We ran GW (G0W0 from r2SCAN) on HfPtO₄ (Cmmm) and found that its theoretical smallest direct gap is 2.178 eV.
When Cd3SbCl3 (Pm) is calculated with DFT (r2SCAN), the theoretical smallest direct gap is 0.966 eV.
When Lu₂SeO₅ (Aem2) (with the lattice vectors of Bi₂SeO₅) is calculated with HSE06+D3(BJ), the theoretical smallest direct gap is 5.619 eV.
When C₁₀H₁₀Cl₆IN₂P (C2/m) is calculated with HSE06+D3(BJ), the volume is 14.7 Å³ per atom.
When Ca₂OPo (P4/nmm) is calculated with DFT (PBEsol), the lowest optical phonon at the zone centre (negative if imaginary) is 44.53 cm⁻¹, the mean electronic relative permittivity is 6.728 and the long-wavelength refractive index (mean over directions) is 2.594.
We ran DFT (r2SCAN) on MnFeCo₂Ni₄ (Pmm2) and found that its density is 8.648 g/cm³, its mean distance to the nearest neighbour is 2.475 Å, its lattice constant a is 3.460 Å, its lattice constant b is 3.576 Å, its lattice constant c is 7.192 Å and its mean distance from the Co site to its 12 nearest neighbours is 2.504 Å.
When VWMoMn (P4₂/mmc) is calculated with MACE-MPA-0 (machine-learned potential), the shear modulus (Hill average) is 106.1 GPa, the Young's modulus (Hill average) is 281.2 GPa, the elastic constant C11 is 403.4 GPa, the elastic constant C12 is 213.7 GPa, the elastic constant C13 is 184.0 GPa and the elastic constant C33 is 447.1 GPa.
When LiAgAlInS₄ (I4̄) is calculated with DFT (PBEsol), the elastic constant C33 is 69.29 GPa, the elastic constant C44 is 26.23 GPa, the Poisson's ratio (Hill average) is 0.341, the longitudinal speed of sound in a polycrystal is 4.601 km/s, the transverse speed of sound in a polycrystal is 2.260 km/s and the elastic Debye temperature is 271.7 K.
We ran r2SCAN+rVV10 on BaSrScFeO₆ (F4̄3m) (remark: not the ground state) and found that its largest spin moment on one atom is 2.421 μB.
When ZnAl4As4S (R3m) (-1.2% biaxial strain in the (0001) plane) is calculated with TASK, the hole mass (harmonic mean over directions) is 0.394 m_e.
When Nb3Pt5 (P4/mmm) is calculated with DFT (PBEsol), the volume is 15.7 Å³ per atom.
When CaZrO₃ (P4/mbm) is calculated with rigid-ion Morse (force field), the bulk modulus is 178 GPa. In experiments on CaZrO3 (Pnma), the bulk modulus is 154 GPa.
We ran rev-vdW-DF2 on ordered PbS₀.₅Te₀.₅ (Amm2) and found that its volume is 30.1 Å³ per atom.
We ran PBE0+SOC on C14H18Br2I2N2 (P-1) and found that its theoretical band gap is 4.06 eV.
We ran HSE06+D3(BJ) on C₃₄H₂₀F₄O₂ (P1̄) (P = 4.5 GPa) and found that its theoretical smallest direct gap is 1.535 eV.
We ran r2SCAN+D3(BJ) on Ba₃Al₂O₆ (I4/mmm) and found that its hole mass (harmonic mean over directions) is 1.151 m_e.
We ran DFT-LDA on CePt₂Zn₃ (P6/mmm) and found that its magnetic moment is 0.09 μB per atom.
We ran DFT-LDA on Ga6N2P3Sb (Pm) and found that its volume is 17.7 Å³ per atom.
We ran DFT (PBEsol) on ordered BaIrAl₃.₅Ga₀.₅ (P2/m) and found that its elastic Debye temperature is 305.1 K.
When HfPdAs (P6̄2m) is calculated with PET-OMat-S (machine-learned potential), the volume is 17.2 Å³ per atom.
When MgScAlTe₄ (I4̄) (+0.5% [110] uniaxial strain) is calculated with hybrid DFT (HSE06) (remark: doubtful), the hole mass (harmonic mean over directions) is 0.926 m_e.
We ran hybrid DFT (HSE06) on Pd₃Se₄ (Fd3̄m) and found that its bulk modulus is 97 GPa.
When Mg6TiO8 (Fm-3m) is calculated with DFT (r2SCAN) (remark: doubtful), the electron effective mass is 3.06 electron masses.
When W₂MoCo₃ (Pmm2) (under biaxial strain of +2.4% in the (010) plane, other dimensions fixed) is calculated with DFT (PBEsol), the density of states within about 0.2 eV of the Fermi level is 1.201 states/eV per atom, the energy relative to the unstrained cell is 26.78 meV/atom and the mean in-plane stress, positive in tension is 13.12 GPa.